Simulation summary

According to HSE06+D3(BJ), Ti2ZrHf3S4Se8 [P1, no. 1] (remark: doubtful: it includes the strain energy of another functional's geometry) has a mixing energy relative to Hf2TiS2Se4 and Zr2TiS2Se4 in the C2/m structure of 0.305 meV per atom.